Simulation summary

formula; case; functional; remark; average energy of the lowest minority-spin Mo d-like level in the conduction band referenced to the VBM [eV]; bottom edge of the lowest Mo d level (minority spin) in the CB relative to the VBM [eV]; upper edge of the lowest minority-spin Mo d band in the conduction band, above the VBM [eV]; electron filling of the lowest spin-minority Mo d-derived level in the conduction band [%]; share on Mo of the lowest minority-spin Mo d level in the conduction band [%]
P63mc ZnO containing 2.6×10²¹ cm⁻³ of Mo_Zn substitutional defects (6.25% of Zn sites); neutral dopant superlattice, lattice fixed at the undoped r2SCAN value, Cs site, without SOC; r2SCAN; "not checked against measurements; another form is close in energy, and other methods may prefer it"; 3.79; 3.56; 3.97; 0.0; 69